Simulation summary

BaNiTiO₄ in I4/mmm by r2SCAN+U → enthalpy of formation -2.61 eV atom⁻¹
Hg₂W₉O₂₇ in Cmc2₁ by HSE06 → magnetic moment per atom 0.00 μB/atom
yttrium chromite (YCrO₃) in R3c by r2SCAN+U → maximum on-site magnetic moment 2.37 μB, spontaneous magnetization 0.00 T, magnetic energy difference ΔE = E_other − EFM (lowest-energy other order) -31 meV per magnetic atom [measured: YCrO3 (Pnma): ordered moment 2.96 μB (for Cr, 4.2 K)]
Ba3FeTiN4 in P-42m by r2SCAN → magnetic moment per atom 0.00 μB/atom
ordered In₀.₅Al₀.₅Te in P3m1 by optB86b-vdW → calculated density 4.86 g/cm³, decomposition energy (negative if stable) 133 meV atom⁻¹
Na3CdOF3 in P4/mmm by derived from G0W0@HSE06 → one-shot GW bandgap correction ΔEg on top of HSE06 1.24 eV
Na₂CrReO₆ in P2₁/c by r2SCAN+U → enthalpy of formation -2.10 eV atom⁻¹
CrHf7N4 in Pm by PBEsol → calculated density 13.15 g/cm³, decomposition energy (negative if stable) 146 meV atom⁻¹, electronic DOS g(EF) 0.49 per eV per atom
Cu₃MnGa₂Se₆ in Fdd2 by r2SCAN → enthalpy of formation -0.57 eV atom⁻¹
Cs4NaPbNS3 in P-1 by r2SCAN → calculated density 3.92 g/cm³, decomposition energy (negative if stable) 64 meV atom⁻¹, cohesive energy per atom 3.00 eV atom⁻¹
BiMoS₃ in P6₃mc by r2SCAN+rVV10 → theoretical energy band gap 0.00 eV
FeReF₇ in C222₁ by r2SCAN+U+rVV10 → calculated density 5.56 g/cm³, decomposition energy (negative if stable) 35 meV atom⁻¹, electronic DOS g(EF) 0.32 per eV per atom
VO2F in C2 by r2SCAN → V/N 11.7 Å^3/atom
CrSe in P42/mmc by r2SCAN → magnetic moment per atom 2.00 μB/atom
NiPtS₂ in P1 by r2SCAN+rVV10 → theoretical smallest direct gap 0.21 eV
CoNiPd₂Cu in I4mm, j: 0.4, double counting: fixed, bands: r2scan, kelvin: 600 by r2SCAN+DMFT at 600 K with J = 0.4 eV and a fixed double counting → magnetic-ion PDOS normalized to the total DOS at the poorer DMFT gap edge (0 when the gap is absent or determined by a wide band) 0.00 %
KSr2Ti2OsO9 in P21/m by r2SCAN+U → maximum on-site magnetic moment 1.07 μB, spontaneous magnetization 0.00 T, magnetic energy difference ΔE = E_other − EFM (lowest-energy other order) -261 meV per magnetic atom
Mn₇SF₁₂ in P1 by r2SCAN+U+rVV10 → enthalpy of formation -2.67 eV atom⁻¹
Li₂PtCu in F-43m by r2SCAN → bulk modulus K 90 GPa
AgCuO₂ in C2/m by r2SCAN → enthalpy of formation -0.48 eV atom⁻¹
LaMn₄Al₈ in I4/mmm by r2SCAN → theoretical energy band gap 0.00 eV
Sc2Zr4O8Se2S in P-3m1 by r2SCAN+rVV10 → decomposition energy (negative if stable) 47 meV atom⁻¹
TaOsIr in Cmcm by r2SCAN → elongation at peak tensile stress 20 %, σ_ideal (tension ∥ c) 47.3 GPa
BaYO(BO₃) in C2 by r2SCAN → theoretical energy band gap 4.54 eV
Y₂BeO₄ in Fddd by r2SCAN → calculated density 4.85 g/cm³, decomposition energy (negative if stable) 148 meV atom⁻¹, cohesive energy per atom 6.81 eV atom⁻¹
CuFeRh₂O₅ in P-6m2 by r2SCAN+U+rVV10 → bulk modulus K 207 GPa
Nb4BN2 in Cmcm, (023) surface by r2SCAN → work function Φ 3.65 eV
FeRu₃ in P-6m2 by r2SCAN → magnetic moment per atom 0.00 μB/atom
MgScSbO₅ in P2₁/c by r2SCAN → theoretical smallest direct gap 4.04 eV
MgBeS₂ in I-42d by r2SCAN+rVV10 → enthalpy of formation -1.39 eV atom⁻¹
MgSc2GaTiN5 in P3m1 by r2SCAN → V/N 11.2 Å^3/atom
Li₂FeF₄ in Cmmm by r2SCAN+U → elastic shear modulus 25 GPa, Young's modulus 69 GPa